Relaxed structures from a DFT study of an extra O atom in amorphous WSi2

They can include metastable forms, forms that only their symmetry keeps from distorting, and reference structures, such as a clean host or a free molecule. Many lattices were held, and may come from another functional. Learned potentials proposed many of the starting structures, and made any amorphous part.

A cell of the glass with one added O atom (1 O, 72 Si and 36 W atoms), relaxed in r2SCAN:
109
Lattice="11.4671 0.0241 0.0447 0.0233 11.587 -0.0918 0.0459 -0.0916 11.9189" pbc="T T T"
Si 7.816 7.256 0.133
W 7.434 4.012 0.273
Si 5.244 2.425 0.368
Si 4.019 9.947 0.469
Si 5.448 7.297 0.603
Si 3.325 0.652 0.75
W 10.192 3.24 0.74
Si 0.065 5.593 0.836
Si 0.68 10.653 0.907
Si 3.082 7.69 1
Si 7.839 1.722 1.191
Si 0.61 8.022 1.238
W 5.75 0.079 1.457
W 1.019 1.555 1.601
Si 2.198 3.77 1.718
Si 9.164 5.319 1.889
Si 7.458 9.678 1.918
W 9.336 7.871 2.077
Si 9.858 10.541 2.14
Si 5.892 3.855 2.287
W 6.736 6.148 2.357
W 1.868 6.131 2.528
W 5.111 9.026 2.55
Si 10.114 1.407 2.554
W 3.934 2.19 2.729
Si 4.326 6.743 2.999
W 11.378 4.013 3.068
W 8.379 3.221 3.189
Si 6.489 1.533 3.336
W 0.259 9.202 3.342
Si 1.126 11.494 3.281
Si 10.784 6.513 3.504
Si 3.596 4.438 3.56
Si 4.727 11.284 3.598
Si 2.784 9.735 3.735
Si 1.719 2.359 3.899
Si 7.362 8.088 3.85
Si 9.409 9.317 4.299
W 7.214 10.838 4.253
Si 8.497 5.381 4.523
Si 5.809 5.632 4.697
Si 1.411 4.782 4.834
Si 8.69 1.187 4.884
Si 1.034 7.186 4.894
Si 4.372 8.456 4.937
Si 6.554 3.42 4.99
W 2.815 0.362 5.138
Si 10.525 2.974 5.146
Si 4.555 2.225 5.2
W 3.391 6.238 5.332
Si 0.334 10.872 5.517
W 10.622 5.578 5.846
Si 5.562 0.262 6.034
Si 6.69 9.107 5.976
W 2.034 8.95 6.199
Si 1.121 1.959 6.271
Si 9.447 8.143 6.319
W 8.478 3.347 6.39
W 7.52 6.579 6.443
Si 8.594 10.756 6.409
O 4.191 3.099 6.619
W 10.305 0.994 6.909
Si 0.959 4.218 7.143
Si 3.425 4.51 7.125
Si 5.259 5.981 7.119
Si 3.825 10.628 7.059
Si 0.125 7.47 7.244
W 4.869 8.325 7.418
W 1.656 0.083 7.775
Si 9.093 5.199 7.775
Si 2.82 6.989 7.784
W 10.739 9.882 7.771
Si 8.032 1.495 8.05
W 5.724 2.222 8.071
Si 6.832 4.535 8.211
W 7.77 9.152 8.242
Si 6.082 11.095 8.314
Si 9.986 3.074 8.583
Si 1.523 9.36 8.681
W 0.948 2.406 8.864
Si 3.449 1.542 8.968
W 11.159 5.5 8.95
Si 9.889 7.955 9.097
W 2.33 4.921 9.244
Si 8.915 11.204 9.158
Si 11.127 0.37 9.429
Si 6.18 7.668 9.482
Si 4.52 3.878 9.672
W 8.149 6.253 9.69
Si 4.407 9.4 9.842
Si 2.712 11.085 9.96
Si 1.277 6.953 10.126
Si 6.717 2.292 10.306
Si 11.062 9.69 10.442
W 5.061 0.402 10.551
W 3.954 6.889 10.557
Si 9.022 2.363 10.655
Si 6.019 5.372 10.685
Si 0.587 4.044 10.895
Si 9.715 4.941 11.034
Si 0.438 1.758 11.185
W 1.95 9.049 11.157
W 2.888 2.671 11.34
Si 7.509 11.513 11.269
W 10.482 7.351 11.398
W 6.38 9.314 11.505
W 10.029 0.208 11.785
Si 2.779 5.144 11.841
Si 9 9.419 11.853

A cell of the glass after its guest was taken out (72 Si and 36 W atoms), relaxed in r2SCAN:
108
Lattice="11.4671 0.0241 0.0447 0.0233 11.587 -0.0918 0.0459 -0.0916 11.9189" pbc="T T T"
Si 7.823 7.239 0.163
W 7.458 4.021 0.274
Si 5.274 2.41 0.367
Si 4.029 9.933 0.488
Si 5.458 7.283 0.646
Si 3.343 0.669 0.746
W 10.191 3.245 0.702
Si 0.081 5.59 0.81
Si 0.684 10.671 0.876
Si 3.091 7.694 1.035
Si 7.827 1.722 1.181
Si 0.617 8.03 1.231
W 5.743 0.076 1.46
W 1.017 1.55 1.573
Si 2.21 3.758 1.709
Si 9.162 5.324 1.899
Si 7.438 9.685 1.94
W 9.331 7.913 2.07
Si 9.886 10.552 2.095
Si 5.877 3.839 2.299
W 6.731 6.12 2.426
Si 10.078 1.4 2.508
W 1.857 6.11 2.526
W 5.088 8.984 2.578
W 3.93 2.163 2.773
W 11.326 4.011 3.021
Si 4.296 6.693 3.068
W 8.337 3.214 3.182
W 0.263 9.213 3.34
Si 1.16 11.487 3.257
Si 6.484 1.526 3.352
Si 10.754 6.517 3.481
Si 3.54 4.372 3.628
Si 4.7 11.28 3.603
Si 2.793 9.703 3.753
Si 1.664 2.34 3.873
Si 7.363 8.103 3.865
Si 9.399 9.358 4.295
W 7.166 10.847 4.272
Si 8.436 5.377 4.53
Si 5.793 5.516 4.731
Si 1.325 4.769 4.776
Si 8.659 1.201 4.892
Si 1.015 7.187 4.871
Si 4.326 8.351 4.964
Si 10.479 2.984 5.121
Si 6.399 3.277 5.127
W 2.805 0.367 5.171
W 3.344 6.11 5.411
Si 0.339 10.873 5.496
Si 4.233 2.372 5.593
W 10.583 5.602 5.805
Si 5.465 0.28 6.02
Si 6.646 9.113 5.995
W 2.034 8.916 6.206
Si 1.122 2.016 6.255
Si 9.409 8.161 6.308
W 8.439 3.388 6.381
Si 8.568 10.781 6.408
W 7.484 6.555 6.483
W 10.316 1.017 6.891
Si 1.1 4.322 7.084
Si 5.226 5.893 7.087
Si 3.844 10.57 7.108
Si 0.101 7.48 7.213
Si 3.783 4.039 7.305
W 4.863 8.253 7.421
W 1.672 0.084 7.747
Si 9.127 5.228 7.769
Si 2.797 6.965 7.798
W 10.742 9.901 7.759
W 5.781 2.359 7.972
Si 8.089 1.511 8.06
W 7.77 9.177 8.232
Si 6.139 11.206 8.243
Si 6.929 4.577 8.251
Si 10.036 3.107 8.534
Si 1.519 9.365 8.68
W 0.987 2.465 8.818
Si 3.471 1.556 8.872
W 11.201 5.514 8.905
Si 9.903 7.979 9.082
W 2.365 4.946 9.241
Si 8.936 11.218 9.177
Si 11.159 0.415 9.39
Si 6.192 7.676 9.475
Si 4.554 3.895 9.723
W 8.18 6.285 9.699
Si 4.426 9.412 9.82
Si 2.729 11.106 9.928
Si 1.293 6.954 10.158
Si 6.735 2.336 10.269
Si 11.072 9.708 10.422
W 5.089 0.449 10.482
Si 9.036 2.375 10.593
W 3.981 6.92 10.581
Si 6.052 5.403 10.693
Si 0.629 4.069 10.868
Si 9.751 4.947 10.996
Si 0.466 1.782 11.138
W 1.967 9.073 11.153
W 2.924 2.667 11.322
Si 7.496 11.503 11.265
W 10.499 7.364 11.384
W 6.366 9.301 11.507
W 10.027 0.232 11.716
Si 2.79 5.15 11.831
Si 8.999 9.423 11.847

A cell of the glass with one added O atom (1 O, 72 Si and 36 W atoms), relaxed in r2SCAN:
109
Lattice="11.4671 0.0241 0.0447 0.0233 11.587 -0.0918 0.0459 -0.0916 11.9189" pbc="T T T"
Si 7.826 7.199 0.119
W 7.495 3.994 0.218
Si 5.381 2.285 0.487
Si 3.969 9.969 0.576
W 10.344 3.251 0.721
Si 5.484 7.322 0.723
Si 0.299 5.543 0.777
Si 0.683 10.687 0.832
Si 3.399 0.823 0.87
Si 3.107 7.644 1.106
Si 7.9 1.716 1.17
Si 5.175 4.535 1.194
Si 0.632 7.981 1.27
W 1.127 1.637 1.542
W 5.716 0.045 1.586
Si 2.494 3.819 1.7
Si 9.212 5.32 1.841
Si 7.434 9.626 1.906
W 9.328 7.873 2.034
Si 9.834 10.512 2.139
Si 10.165 1.328 2.389
W 6.708 5.959 2.51
W 1.856 6.143 2.718
W 5.057 8.924 2.654
W 11.367 4.072 3.011
W 4.066 2.206 3.053
W 8.523 3.183 3.082
Si 1.103 11.471 3.167
Si 6.639 1.478 3.322
Si 4.298 6.607 3.264
W 0.234 9.177 3.353
Si 6.063 3.738 3.473
Si 10.682 6.51 3.526
Si 2.756 9.664 3.739
Si 7.368 8.091 3.8
Si 1.673 2.366 3.884
Si 4.774 11.226 3.864
Si 3.414 4.332 3.997
W 7.291 10.796 4.206
Si 9.423 9.29 4.372
Si 8.271 5.553 4.583
Si 8.779 1.211 4.748
Si 1.233 4.793 4.849
Si 0.942 7.205 4.949
W 2.643 0.275 5.119
Si 10.312 3.088 5.128
Si 4.257 8.334 5.053
O 6.083 3.949 5.193
Si 5.723 5.654 5.208
Si 0.236 10.875 5.473
Si 4.317 1.986 5.626
W 10.435 5.618 5.819
W 3.31 6.083 5.797
Si 6.595 1.019 5.891
Si 6.709 9.099 5.961
W 8.012 3.426 6.134
Si 1.102 2.014 6.209
W 1.989 8.988 6.23
Si 9.348 8.108 6.359
Si 8.56 10.786 6.468
W 7.354 6.611 6.747
W 10.267 1.089 6.886
Si 3.857 10.779 6.865
Si 3.86 3.751 7.108
Si 1.051 4.441 7.089
Si 0.045 7.449 7.268
W 4.886 8.5 7.453
W 1.564 0.03 7.709
Si 9.019 5.001 7.758
W 10.709 9.879 7.785
Si 4.895 6.028 7.857
W 5.764 2.045 7.979
Si 2.721 7.387 8.021
Si 8.138 1.484 8.127
Si 6.762 4.441 8.22
W 7.777 9.17 8.291
Si 5.949 10.948 8.341
Si 10.134 3.018 8.605
Si 3.452 1.358 8.742
W 1.102 2.546 8.701
W 2.666 5.087 8.848
Si 1.461 9.411 8.764
W 11.121 5.455 8.915
Si 9.867 7.904 9.118
Si 8.926 11.178 9.251
Si 11.15 0.464 9.357
Si 4.602 3.645 9.524
Si 6.26 7.663 9.525
W 8.165 6.129 9.721
Si 4.349 9.541 9.914
Si 2.568 11.192 10.087
Si 6.753 2.249 10.297
Si 1.376 6.741 10.269
Si 11.044 9.662 10.436
W 5.017 0.44 10.574
Si 5.988 5.252 10.611
W 4.063 7.037 10.589
Si 9.083 2.357 10.662
Si 0.86 4.196 10.718
W 2.858 2.561 11.034
Si 0.452 1.852 11.082
Si 9.819 4.92 11.051
W 1.937 9.016 11.206
W 10.511 7.325 11.419
Si 7.468 11.503 11.355
Si 3.385 4.899 11.623
W 6.338 9.309 11.56
W 10.031 0.211 11.719
Si 8.979 9.412 11.838

A cell of the glass with one added O atom (1 O, 72 Si and 36 W atoms), relaxed in r2SCAN:
109
Lattice="11.6505 0.2769 -0.0096 0.2803 11.5556 -0.0369 -0.0101 -0.035 11.7562" pbc="T T T"
Si 10.413 0.731 0.136
Si 7.946 1.033 0.108
Si 2.404 9.543 0.278
Si 5.72 4.071 0.569
Si 5.062 10.928 0.628
W 11.568 3.017 0.805
Si 11.362 9.621 0.847
Si 1.53 5.028 0.875
Si 10.221 5.056 0.949
Si 8.652 7.523 0.879
Si 9.023 3.004 1.037
W 3.285 3.122 0.996
W 4.091 6.017 1.156
W 1.116 11.45 1.226
W 7.797 5.144 1.407
W 6.969 9.353 1.368
W 11.341 7.098 1.541
Si 9.259 10.352 1.561
Si 5.348 1.894 1.932
Si 2.155 7.465 1.913
Si 7.294 11.71 1.941
Si 3.217 0.644 2.029
Si 4.598 8.464 2.221
Si 6.379 6.911 2.484
W 9.538 1.254 2.711
Si 1.49 2.334 2.686
Si 2.304 9.796 2.79
W 5.547 4.164 3.002
Si 10.31 8.624 3.003
Si 10.909 3.621 3.235
Si 3.141 4.834 3.227
Si 8.004 3.327 3.297
Si 9.648 5.696 3.298
Si 0.848 5.62 3.427
Si 11.674 10.877 3.371
Si 6.104 10.207 3.625
W 3.843 2.374 3.956
W 8.661 10.118 3.985
W 6.563 1.227 4.125
W 0.948 8.07 4.067
W 1.926 0.384 4.231
W 7.312 5.558 4.464
Si 11.306 1.624 4.644
W 3.938 9.37 4.677
W 1.364 3.592 4.834
Si 3.047 7.027 4.826
Si 5.432 7.267 5.032
Si 7.974 7.931 4.978
Si 9.042 0.758 5.148
Si 4.375 0.271 5.274
Si 10.315 8.482 5.402
Si 6.114 3.329 5.519
W 4.275 5.002 5.534
Si 0.221 6.027 5.724
Si 7.265 11 5.797
Si 8.531 3.861 5.913
W 11.47 10.639 5.898
Si 10.861 3.918 6.127
W 9.42 6.226 6.301
Si 1.79 8.739 6.263
Si 3.192 2.761 6.403
Si 2.326 11.049 6.502
Si 5.524 9.239 6.565
Si 2.213 5.534 6.81
W 0.632 1.679 6.929
W 7.602 1.732 7.022
Si 9.369 11.034 7.225
W 6.817 7.168 7.251
W 3.717 7.649 7.336
Si 5.273 0.608 7.484
Si 9.94 2.139 7.934
Si 4.856 5.499 7.873
Si 8.932 8.218 7.968
Si 11.333 9.079 7.981
W 7.224 10.259 8.126
O 1.86 4.758 8.227
Si 11.529 11.54 8.221
Si 10.765 6.455 8.361
Si 6.559 3.395 8.526
W 8.963 4.42 8.52
Si 3.999 2.3 8.674
Si 0.108 3.392 8.726
Si 2.317 0.373 8.765
Si 1.651 7.811 8.793
Si 5.353 8.778 8.956
Si 6.843 5.689 9.29
Si 6.755 1.082 9.488
Si 3.043 9.599 9.561
W 9.122 0.469 9.687
Si 2.269 5.084 9.825
Si 3.906 6.78 9.837
Si 9.479 9.584 9.919
W 4.839 11.489 9.893
W 0.381 1.147 10.094
W 4.754 4.339 10.063
W 7.532 8.005 10.174
W 0.442 9.785 10.224
Si 10.008 2.981 10.411
W 11.362 5.412 10.526
W 7.484 3.179 10.827
Si 8.771 5.71 10.794
Si 6.852 10.286 10.799
Si 1.677 3.083 10.864
Si 10.977 7.832 10.905
Si 5.038 2 11.142
W 1.814 7.169 11.218
Si 2.602 0.884 11.367
W 4.637 8.621 11.356
Si 6.081 6.465 11.534
